Computed values

When BeCd3Te4 in P-43m (temperature: 300, mass of: Cd, mass: 200.6) is calculated with Boltzmann equation in r2SCAN, with Cd's mass set to 200.6, the wave-like tunneling fraction of the lattice thermal conductivity at 300 K from the Boltzmann transport equation in r2SCAN with the mass of one element altered is 2.29 %, the Γ_4ph/Γ_total of heat-carrying phonons at 300 K (r2SCAN, BTE, mass of one element changed) is 20.2 %, the κ-weighted median phonon MFP at 300 K with mass substitution on one element (Boltzmann transport, r2SCAN meta-GGA) is 78.2 nm, the lattice thermal conductivity along the a axis at 300 K from the Boltzmann transport equation in r2SCAN with the atomic mass of one element changed is 3.61 W/(m K), the phonon thermal conductivity along the b axis at T = 300 K from r²SCAN Boltzmann transport calculations with the mass of one atomic species modified is 3.61 W/(m K) and the κL along c at 300 K (r2SCAN BTE, mass of one atomic species changed) is 3.61 W/(m K). When Al2Mg2Po5 in P-3m1 (temperature: 300, mass of: Po, mass: 79.0) is calculated with Boltzmann equation in r2SCAN+rVV10, with Po's mass set to 79, the wave-like tunneling fraction of the lattice thermal conductivity at 300 K from the Boltzmann transport equation in r2SCAN with the mass of one element altered is 5.81 %, the Γ_4ph/Γ_total of heat-carrying phonons at 300 K (r2SCAN, BTE, mass of one element changed) is 15.2 %, the κ-weighted median phonon MFP at 300 K with mass substitution on one element (Boltzmann transport, r2SCAN meta-GGA) is 20.8 nm, the lattice thermal conductivity along the a axis at 300 K from the Boltzmann transport equation in r2SCAN with the atomic mass of one element changed is 3.02 W/(m K), the phonon thermal conductivity along the b axis at T = 300 K from r²SCAN Boltzmann transport calculations with the mass of one atomic species modified is 3.02 W/(m K) and the κL along c at 300 K (r2SCAN BTE, mass of one atomic species changed) is 0.89 W/(m K). When ordered Mg0.8Zn0.2Se in R3m (temperature: 300, mass of: Zn, mass: 24.3) is calculated with Boltzmann equation in r2SCAN, with Zn's mass set to 24.3, the wave-like tunneling fraction of the lattice thermal conductivity at 300 K from the Boltzmann transport equation in r2SCAN with the mass of one element altered is 0.91 %, the Γ_4ph/Γ_total of heat-carrying phonons at 300 K (r2SCAN, BTE, mass of one element changed) is 15.2 %, the κ-weighted median phonon MFP at 300 K with mass substitution on one element (Boltzmann transport, r2SCAN meta-GGA) is 69.1 nm, the lattice thermal conductivity along the a axis at 300 K from the Boltzmann transport equation in r2SCAN with the atomic mass of one element changed is 18.97 W/(m K), the phonon thermal conductivity along the b axis at T = 300 K from r²SCAN Boltzmann transport calculations with the mass of one atomic species modified is 18.97 W/(m K) and the κL along c at 300 K (r2SCAN BTE, mass of one atomic species changed) is 15.87 W/(m K). When spinel Rh2MgO4 in Fd-3m (temperature: 300, mass of: Rh, mass: 24.3) is calculated with Boltzmann equation in r2SCAN, with Rh's mass set to 24.3, the wave-like tunneling fraction of the lattice thermal conductivity at 300 K from the Boltzmann transport equation in r2SCAN with the mass of one element altered is 1.38 %, the Γ_4ph/Γ_total of heat-carrying phonons at 300 K (r2SCAN, BTE, mass of one element changed) is 2.6 %, the κ-weighted median phonon MFP at 300 K with mass substitution on one element (Boltzmann transport, r2SCAN meta-GGA) is 128.9 nm, the lattice thermal conductivity along the a axis at 300 K from the Boltzmann transport equation in r2SCAN with the atomic mass of one element changed is 54.61 W/(m K), the phonon thermal conductivity along the b axis at T = 300 K from r²SCAN Boltzmann transport calculations with the mass of one atomic species modified is 54.61 W/(m K) and the κL along c at 300 K (r2SCAN BTE, mass of one atomic species changed) is 54.61 W/(m K).